| Crystal | Symmetry | Method | Volume [Å³/atom] |
|---|---|---|---|
| CaAg2MnCl6 | P21/m | r2SCAN+U | 24.5 |
| GeAs | R3m, #160 | r2SCAN+D4 | 24.0 |